Computed values

With transition-state theory on rev-vdW-DF2//r2SCAN+rVV10, we obtain for the reaction N-H* + Hf(NMe2)4 → N-Hf(NMe2)3* + HNMe2 (Hf(NMe2)4 = tetrakis(dimethylamido)hafnium) on aminated monoclinic HfO2(001) surface with 3.8 NH2 and 3.8 OH groups per nm² (all in bridging sites) (1.06 nm² surface unit cell, gas-phase pressure of 10 Pa) (remark: this method missed its lab check on sticking probabilities; crowded by its periodic images; the slab has a lower form; with estimated vibrations) a log10 of net reaction events per site per second at 150 °C, disregarding competing reactions of -1.6, a log10 of net reaction events per site per second at 250 °C, disregarding competing reactions of -2.5, a log10 of net reaction events per site per second at 350 °C, disregarding competing reactions of -3.0 and a log10 of net reaction events per site per second at 450 °C, disregarding competing reactions of -3.4.